sodium cadmium antimonide (Na4CdSb2) (R-3m, No. 166) by r2SCAN+rVV10 → average volume per atom 33.3 Å^3/atom
intermetallic LiCaMg (Imma, No. 74) by GGA-PBEsol → net spin moment 0.00 Bohr magnetons per atom
rhodium iridium phosphide (RhIrP) (F-43m, No. 216) by r²SCAN → r2SCAN resistivity of a square wire of width 8 nm at 300 K 14.2 uOhm cm
Cs4ZrTe3Se (P21/m, No. 11) by an independent-particle absorption spectrum (r2SCAN+rVV10, shifted to HSE06's gap) → birefringence at 589 nm 0.112, real refractive index (589 nm) 2.33, calculated optical absorption edge minus bandgap 0.09 eV